r2SCAN+rVV10 run on a shorted capacitor of polar (Pca21) Hf0.5Zr0.5O2 (001) between O-ended IrO2(100) electrodes, 8 cation planes thick, ordered alloy, rutile IrO2 strained to fit the film, abrupt single-domain model, polarization counted from cubic fluorite, with 1/2 O added for each outermost cation at its top interface, polarized toward the top interface, reached by spontaneous reversal from the opposite polarity, at the interface that the polarization points toward (remark: not checked against measurements; the film reconstructed here) finished: areal density of contacts between hafnium in the film and oxygen in the electrode = 3.8 per nm², length of the shortest contact between hafnium in the film and oxygen in the electrode = 2.07 angstrom, ⟨d⟩ of Hf(film)–O(electrode) contacts = 2.34 angstrom, areal density of contacts between zirconium in the film and oxygen in the electrode = 3.8 per nm², length of the shortest contact between zirconium in the film and oxygen in the electrode = 2.18 angstrom, ⟨d⟩ of Zr(film)–O(electrode) contacts = 2.26 angstrom